{"formula": "Hf2TaNbCr2N6", "sg": "#5", "xc": "HSE", "remark": "doubtful", "volume [Å³ per atom]": 10.6}
{"formula": "Si3GeS4", "sg": "#5", "xc": "rev-vdW-DF2", "formation energy [eV per atom]": -0.43}
{"formula": "Pt3TeS3Se2", "sg": "#156", "case": "neutral F at an interstitial site, supercell size: 36 atoms", "xc": "r2SCAN+D3(BJ)", "largest shift of a host atom [Å]": 0.377}
{"formula": "half-Heusler ZrNiBi", "case": "(110) slab, film 4.4 angstroms in thickness", "xc": "HSE", "calculated band gap [eV]": 0.00}
{"formula": "strontium hexafluorogermanate", "sg": "#225", "case": "(001) slab, film 12.6 angstroms in thickness", "xc": "HISS", "calculated band gap [eV]": 9.36}
{"formula": "Pb4CdS5", "sg": "#79", "case": "(110) slab, film 12.9 angstroms in thickness", "xc": "HISS", "ionization energy [eV]": 5.13}
{"formula": "CdZnSiO4", "sg": "#8", "case": "neutral vacant O site (site 2 of 6), 28-atom supercell, referenced to the pure elements", "xc": "BLYP+D3", "remark": "doubtful: it includes the strain energy of another functional's geometry", "formation energy [eV]": 4.77}
{"formula": "Zn7Al", "sg": "#225", "xc": "DFT-LDA", "density of states within about 0.4 eV of the Fermi level [states/eV per atom]": 0.308}
{"formula": "YRuZn4", "sg": "F-43m", "case": "neutral Y vacancy, 24-atom cell", "xc": "GGA-PBEsol", "density of states within about 0.4 eV of the Fermi level [states/eV per atom]": 0.742}
{"formula": "PdSnS4", "sg": "#10", "case": "sheet, 2L", "xc": "HSE12s", "remark": "doubtful: this k-mesh is coarse for a metal", "ionization energy [eV]": 7.00}
{"formula": "Rb4PtAs2", "sg": "#166", "case": "(11-20) slab, film 14.5 angstroms in thickness", "xc": "GGA-PBEsol", "density of states within about 0.2 eV of the Fermi level [states/eV per atom]": 0.931}
{"formula": "Ta5Nb4Pd", "sg": "#123", "xc": "rMS-RPBEl", "density of states within about 0.4 eV of the Fermi level [states/eV per atom]": 1.114}